Compound; Symmetry; Theory; Remark; ΔEf [eV per atom]
cubic HgNaPbSb; F4̄3m, cubic; MACE-MPA-0 (machine-learned potential); -; -0.17
monoclinic Au₂PbSn₃Sr₃; Cm, monoclinic; DFT-r2SCAN; doubtful: this method may have relaxed the cell to another structure than the given one; -0.68
Ta3MoW4B4; Amm2; r²SCAN+SOC; doubtful: it includes the strain energy of another functional's geometry; -0.44
BaSi4O9; P-6c2; r²SCAN+rVV10; -; -3.15
tetragonal Ba₄LaMg₅; P4/mmm, tetragonal; DFT-HSE06; doubtful: it includes the strain energy of another functional's geometry; -0.07
trigonal Ag₆Ba₂In; P3̄m1, trigonal; MACE-MPA-0 (machine-learned potential); -; -0.21
rhombohedral As₃BaCu₃Sr₂; R32, rhombohedral; PET-MAD-S 1.6 (machine-learned potential); -; -0.91
Y4Cd4Al3Ga; Imm2; DFT-PBEsol; -; -0.44